Calculated properties

| crystal | space group | case | functional | remark | result |
|---|---|---|---|---|---|
| ferroelectric LiNbO3 | R3c | Ni-for-Nb substitution, using elemental reference phases for the atomic chemical potentials | rev-vdW-DF2 with HSE06 band edges | not checked against measurements | E_form (EF at midgap) 8.76 eV; equilibrium charge state for a mid-gap Fermi level -2 e |
| ZrSiO4 | I41/amd | Ba-for-Zr substitution, using elemental reference phases for the atomic chemical potentials | hybrid DFT (HSE06) | a hybrid suits this metal reservoir poorly; not checked against measurements | E_form (EF at midgap) 6.54 eV; equilibrium charge state for a mid-gap Fermi level -2 e; E_f(q = 0, EF = E_VBM) 10.97 eV; E_f(q = -1, EF = E_VBM) 11.81 eV; E_f(q = -2, EF = E_VBM) 13.00 eV |
| Ga3AlP4 | P-43m | Pb-for-Ga substitution, ordered alloy, chemical potentials referenced to the elemental phases | r2SCAN with HSE06 band edges | not checked against measurements | E_form (EF at midgap) 2.14 eV; equilibrium charge state for a mid-gap Fermi level 1 e |
| Mg3CdTe4 | P-43m | W interstitial defect, ordered alloy, chemical potentials referenced to the elemental phases | rev-vdW-DF2 with HSE06 band edges | a lower state may be missing; not checked against measurements | E_form (EF at midgap) 5.60 eV; equilibrium charge state for a mid-gap Fermi level 1 e |
| rhombohedral LaAlO3 | R-3c | Fe-for-Al substitution, using elemental reference phases for the atomic chemical potentials | r2SCAN with HSE06 band edges | not checked against measurements | E_form (EF at midgap) 4.54 eV; equilibrium charge state for a mid-gap Fermi level 0.00 e |
| MgZnSe2 | P-4m2 | Cr-for-Mg substitution, ordered alloy, chemical potentials referenced to the elemental phases | rev-vdW-DF2 with HSE06 band edges | not checked against measurements | E_form (EF at midgap) 2.73 eV; equilibrium charge state for a mid-gap Fermi level 0.00 e |
| cubic perovskite SrTiO3 | - | Ir-for-Ti substitution, using elemental reference phases for the atomic chemical potentials | hybrid DFT (HSE06) | a hybrid suits this metal reservoir poorly; not checked against measurements | E_form (EF at midgap) 7.93 eV; equilibrium charge state for a mid-gap Fermi level 1 e; E_f(q = +2, EF = E_VBM) 4.84 eV; E_f(q = +1, EF = E_VBM) 6.27 eV; E_f(q = 0, EF = E_VBM) 7.96 eV; E_f(q = -1, EF = E_VBM) 9.80 eV |
| InSb | - | Pt interstitial defect, using elemental reference phases for the atomic chemical potentials | r2SCAN+rVV10 with HSE06 band edges | an unsure finite-size correction; a lower state may be missing; not checked against measurements | E_form (EF at midgap) 1.00 eV; equilibrium charge state for a mid-gap Fermi level 0.00 e |
| HfSiO4 | I41/amd | Ag-for-Si substitution, using elemental reference phases for the atomic chemical potentials | r2SCAN with HSE06 band edges | not converged with the cell's size; not checked against measurements | E_form (EF at midgap) 10.89 eV; equilibrium charge state for a mid-gap Fermi level -2 e |
| BN | F-43m | Er-for-B substitution, using elemental reference phases for the atomic chemical potentials | rev-vdW-DF2 with HSE06 band edges | not converged with the cell's size; the guest's 4f shell is frozen; not checked against measurements | E_form (EF at midgap) 9.50 eV; equilibrium charge state for a mid-gap Fermi level 0.00 e |
| Ga7AlAs8 | F-43m | N-for-As substitution, ordered alloy, 16e site, 1 Al + 3 Ga neighbours at a mean 2.45 Å, pure elements as reservoirs | hybrid DFT (HSE06) | not checked against measurements | E_form (EF at midgap) 1.21 eV; equilibrium charge state for a mid-gap Fermi level 0.00 e; E_f(q = 0, EF = E_VBM) 1.21 eV |
| MgZn3Se4 | P-43m | Bi-for-Zn substitution, ordered alloy, chemical potentials referenced to the elemental phases | r2SCAN with HSE06 band edges | not converged with the cell's size; not checked against measurements | E_form (EF at midgap) 2.07 eV; equilibrium charge state for a mid-gap Fermi level 1 e |
| zinc-blende ZnS | - | Bi-for-S substitution, using elemental reference phases for the atomic chemical potentials | hybrid DFT (HSE06) | not checked against measurements | E_form (EF at midgap) 4.33 eV; equilibrium charge state for a mid-gap Fermi level 0.00 e; E_f(q = +2, EF = E_VBM) 2.65 eV; E_f(q = +1, EF = E_VBM) 3.18 eV; E_f(q = 0, EF = E_VBM) 4.33 eV; E_f(q = -1, EF = E_VBM) 6.13 eV |
| zinc-blende ZnSe | F-43m | Bi on Se's site, with the pure elements as reservoirs | r2SCAN with HSE06 band edges | not checked against measurements | E_form (EF at midgap) 3.32 eV; equilibrium charge state for a mid-gap Fermi level 0.00 e |
| rhombohedral Bi2Te3 | - | Cd-for-Bi substitution, using elemental reference phases for the atomic chemical potentials | rev-vdW-DF2 with HSE06 band edges | not checked against measurements | E_form (EF at midgap) 0.11 eV; equilibrium charge state for a mid-gap Fermi level -1 e |
| cristobalite-like GeSe2 | I-42d | Bi-for-Ge substitution, using elemental reference phases for the atomic chemical potentials | r2SCAN+rVV10 with HSE06 band edges | not converged with the cell's size; not checked against measurements | E_form (EF at midgap) 0.97 eV; equilibrium charge state for a mid-gap Fermi level -1 e |